TaRuSr2O6 in C2/m, monoclinic by DFT (r2SCAN) -> volume 12.6 Å³/atom